{"compound": "intermetallic MgLaZn", "space_group": "P31m", "system": "zinc-site nickel (NiZn) (next to 6 La and 3 Mg), 1 of 9 replaced", "method": "DFT-r2SCAN", "substitution energy E_sub [eV]": 0.32}
{"compound": "intermetallic Cu7Al", "space_group": "R-3m", "system": "(11-20) facet, 6.4 Å thick", "method": "DFT-HSE06", "calculated bandgap energy [eV]": 0.00}
{"compound": "SbTe2Ti2", "space_group": "R-3m", "method": "rVV10", "bulk modulus [GPa]": 42}
{"compound": "NaBS2", "space_group": "R-3c", "system": "As substituting for S (2-fold site), 1 in 24", "method": "r²SCAN0", "calculated occupied-unoccupied gap [eV]": 2.317, "net spin magnetic moment per cell [μ_B]": 1, "maximum local spin moment [μ_B]": 0.358}
{"compound": "BiGaSb2Se6", "system": "gallium-site zinc (ZnGa) in a sheet, 1 of 4 replaced", "method": "DFT (LDA)", "remark": "doubtful: it includes the strain energy of another functional's geometry", "substitution energy E_sub [eV]": 0.20}
{"compound": "IO2PbSb", "space_group": "P21/m", "system": "(010) facet, 10.6 Å thick", "method": "DFT-PBEsol", "E_surf [J/m^2]": 0.32}
{"compound": "intermetallic HfTaFe4", "space_group": "F-43m", "system": "iron-site zinc (ZnFe), 1 of 16 replaced", "method": "MS-B86bl", "remark": "doubtful", "net spin magnetic moment per cell [μ_B]": 23.75}
{"compound": "intermetallic Pd2Ag7", "space_group": "P-31m", "system": "(10-10) facet, 17.0 Å thick", "method": "DFT-r2SCAN", "near-Fermi-level density of states (DOS, window half-width ≈ 0.2 eV) [states/eV per atom]": 0.287}
{"compound": "magnesium chromium fluoride MgCrF6", "space_group": "R-3", "system": "chromium-site iron (FeCr), 1 of 4 replaced", "method": "HSEsol", "remark": "doubtful: the run may have ended in a false, metastable or unconverged electronic or spin state", "calculated widest band gap in the vicinity of the Fermi level [eV]": 2.790, "calculated occupied-unoccupied gap [eV]": 2.790, "net spin magnetic moment per cell [μ_B]": 8, "maximum local spin moment [μ_B]": 1.995}
{"compound": "CP2Zn", "space_group": "I-42d", "method": "DFT-HSE06", "calculated bandgap energy [eV]": 1.58}
{"compound": "Ba3MgFe2O9", "space_group": "P-3m1", "system": "Ru substituting for Fe, 1 in 6", "method": "r²SCAN+rVV10", "net spin magnetic moment per cell [μ_B]": 0.000, "maximum local spin moment [μ_B]": 2.374}
{"compound": "intermetallic Pt2Au3", "space_group": "R-3m", "method": "PET-OMAD-S (machine-learned potential)", "E_f [eV atom⁻¹]": 0.03}